Within r2SCAN meta-GGA, V2Fe3Pt3 (space group P4/mmm) (remark: the magnetic order is undecided) is found to have a largest atomic moment of 3.09 μB, a magnetisation of 0.00 T, a size of the spin polarisation at Fermi level of 0.00 % and a lead of parallel spins over the best other order of -4 meV per magnetic atom. Within r2SCAN+U, Ni15CoSi8O32 (space group C2/m) is found to have a volume of 9.4 Å³/atom. Within r2SCAN meta-GGA, ReIn₈Cd₇Cs₈F₄₈ (space group Cm) is found to have a volume of 17.9 Å³/atom. Be₆Cd₂₃SrSe₃₀ (space group P1) was studied in HSEsol, where its volume equals 25.5 Å³/atom. Within r2SCAN+U, Ba2La4CuPtO10 (space group Cmmm) is found to have a density of 7.42 g/cm³ and an energy above competing phases of 0 meV/atom. Within r2SCAN meta-GGA, MoTaO₅ (space group C2/c) is found to have a largest atomic moment of 0.48 μB, a magnetisation of 0.00 T and a lead of parallel spins over the best other order of -5 meV per magnetic atom. A (10-12)-oriented surface of Pb₃TeSe₂ (space group P-3m1) was studied in band alignment in G0W0 (on r2SCAN's bands) (remark: about 0.5 eV more on a face of like energy), where its barrier for electrons from GaAs by G0W0 at the most stable face equals -0.07 eV. A (0001)-oriented surface of CrSe₇F₄₈ (space group R-3) (non-spin-polarized) was studied in r2SCAN+rVV10, where its surface energy equals 0.10 J/m2. Sn₁₆Zn₈Cd₇TaSb₃₂ (space group P-4) was studied in r2SCAN+rVV10, where its density equals 5.78 g/cm³, its energy above competing phases equals 53 meV/atom, its cohesive energy equals 2.77 eV/atom and its states at Fermi level equals 0.16 per eV per atom. Within r2SCAN meta-GGA, AlFe₈Zr₃ (space group R3m) is found to have a shear modulus of 79 GPa and a Young's modulus of 200 GPa. Al₂ScGe (space group I4/mmm) was studied in r2SCAN, quasi-harmonic to first order, where its mean linear thermal expansion at 300 K by r2SCAN equals 14.5 10⁻⁶/K, its mean linear thermal expansion from 300 to 1000 K by r2SCAN equals 15.4 10⁻⁶/K, its mean Grüneisen parameter at 300 K by r2SCAN equals 1.77 and its thermal pressure coefficient at 300 K by r2SCAN equals 3.88 MPa/K. Within r2SCAN meta-GGA, WV₈Bi₇O₃₂ (space group P1) is found to have a volume of 13.4 Å³/atom.